According to rVV10, a Sb substitutional on Te (Sb_Te) (site 6 of 6) in ordered MoSe0.5Te1.5 (space group P3m1) (1 out of 18) has a substitution energy of 1.02 eV.
At the PBEsol level, F substituting for O (next to 2 Hf) in Ba2HfZrO6 (space group P4/mmm) (1 in 18) shows a substitution energy of 0.96 eV.
At the SevenNet-l3i5 (machine-learned potential) level, Ti substituting for Mg in LiMgPtSn (space group F-43m) (1 in 8) shows a substitution energy of -0.39 eV.
At the PBE+D3(BJ) level, Sb substituting for Te in MoReS3Te (space group P3m1) (1 in 4) shows a substitution energy of -0.18 eV.
At the PBE level, a W substitutional on Mo (W_Mo) (site 2 of 2) in VMoN2 (space group P-3m1) (1 out of 8) shows a substitution energy of 0.24 eV.
According to PBE+D3(BJ), Sb substituting for Se in SnSSe (space group P3m1) (under -1.2% of biaxial strain in the (0001) plane, 1 in 9) has a substitution energy of 1.68 eV.
According to PBEsol, Li substituting for Ni in Pt3NiAl4 (space group R3) (1 in 4) has a substitution energy of 0.17 eV.
At the PBEsol level, a Si substitutional on N (Si_N) (site 2 of 6) in ordered Ga0.875Al0.125N (space group Cm) (1 out of 24) shows a substitution energy of 5.63 eV.
At the PBEsol level, a F substitutional on O (F_O) (next to 1 W) in ordered W0.5Mo0.5O3 (space group P4/nmm) (1 out of 24) (remark: doubtful) shows a substitution energy of -1.43 eV.
At the PBEsol level, B substituting for C in Si2CGe (space group P63mc) (1 in 8) (remark: doubtful) shows a substitution energy of -1.30 eV.
According to PBE, an In substitutional on Si (In_Si) in ordered MgGe0.5Si0.5O3 (space group R3) (1 out of 4) has a substitution energy of 6.17 eV.
At the SevenNet-0 (machine-learned potential) level, an As substitutional on Ge (As_Ge) in ordered Si0.875Ge0.125 (space group Cm) (1 out of 4) shows a substitution energy of -0.21 eV.